First-principles data

1. Al in Fm-3m, interstitial H, another low site, H next to 6 Al, 1.99 Å from the nearest ideal Al site: PBEsol on rescaled r2SCAN geometries (remark: not checked against measurements) energy relative to the most stable r2SCAN site (H with 4 Al neighbors) excluding zero-point energy 0.10 eV
2. aqueous cleavage of the Sn-O bond of Sn(CH3)(OH)2-OSn(OH)2CH3 (a cluster model of a tin-oxo resist) by oxalic acid, 3 additional explicit waters, etchant concentration 1 mol L⁻¹, via initial coordination of the entering ligand to the metal, not the lowest route located: ωB97M-V/C-PCM//B3LYP-D4 (remark: this method missed its lab check; rough, as a constrained structure stands in for a saddle; the metal has fewer neighbors than in many solids, so may react far more easily than its film; the metal may hold too few waters; ωB97M-V's barriers on metals are below measured ones; forms with a further bridge, which can be much lower, were left out) largest free energy barrier at 25 °C measured from the reactants or any preceding minimum 34.9 kJ/mol
3. wurtzite AlN co-doped with Ca (8.33% of cation sites) and Si (8.33% of cation sites), film orientation (0001), +2% biaxial strain, single quasi-random Al40Ca4Si4N48 supercell, mono-domain: r2SCAN+rVV10 frozen-ion piezoelectric constant e33 -0.34 C/m², internal-strain term of e33 2.25 C/m², C33 at fixed internal atomic coordinates 417 GPa
4. single Mo adatom on Cu(100) with Ta in a quarter of its top layer: RPBE (remark: not checked against measurements; the adatom is metastable, as it's lower once it enters or rearranges the surface; it may sink or react before it hops; the adatom is partly embedded, or the surface buckles under it; the added element's arrangement is assumed) activation energy for adatom hopping along the easiest direction 1.178 eV, activation energy for adatom exchange with a surface atom 0.181 eV
5. AlN in P6_3mc, hexagonal, ordered substitutional alloy with Sn occupying 1/8 of the Al sites, B4 parent lattice, cell formula Al7SnN8, cell symmetry P3m1, total charge 0, shear plane (10-10), shear direction [-12-10], all other stresses zero: r²SCAN (remark: run without spin, though a magnetic state lies lower at the highest stress) shear stress based on instantaneous area at a shear strain γ of 1.4% 0.62 GPa, shear stress based on instantaneous area at a shear strain γ of 2.4% 1.67 GPa, shear stress based on instantaneous area at a shear strain γ of 3.5% 2.76 GPa, shear stress based on instantaneous area at a shear strain γ of 7% 6.44 GPa, shear stress based on instantaneous area at a shear strain γ of 10.5% 9.93 GPa, shear stress based on instantaneous area at a shear strain γ of 14% 13.0 GPa
6. AbA-BcB-CaC-BcB stacked 4L WS2, atomic planes listed from the bottom, A/B/C for anions and a/b/c for cations: r2SCAN+rVV10 (remark: not checked against measurements) interlayer adhesion energy per interface 22.20 meV/Å²
7. Si(nPr)(OMe)3 adsorbed on dried amorphous SiO2, with strained, exposed Si and 1.4 free OH per nm², adsorbed as the whole molecule, 0.69 per square nanometre: rev-vdW-DF2//r2SCAN+rVV10 (remark: the same calculation in r2SCAN+rVV10 missed its lab check; one small patch, and a learned potential made the glass; the surface is metastable, as it has a lower form) energy of adsorption, negative when adsorption is favorable -1.82 eV
8. antimony incorporated at one Si lattice site 4.4 Å beneath the Si-terminated (112) surface of WSi2 (tetragonal): RPBE on rescaled rev-vdW-DF2 geometries (remark: the same calculation in rev-vdW-DF2 missed its lab check on pure metals) formation energy of substitutional Sb at the Si site relative to SbH3(g) − 3/2 H2(g) and Si(s) 1.09 eV